First-principles data

When KY2NbO6 (C2/m) is calculated with DD-RSH-CAM, the calculated band-gap energy is 6.95 eV.